Computed values

At the r²SCAN level, Ba2In5Ge3 (space group P-4m2, #115) shows an atomic volume of 27.8 Å³ per atom. At the r²SCAN level, Ba3Sr2Pd3 (space group Cm, #8) shows an atomic volume of 42.2 Å³ per atom.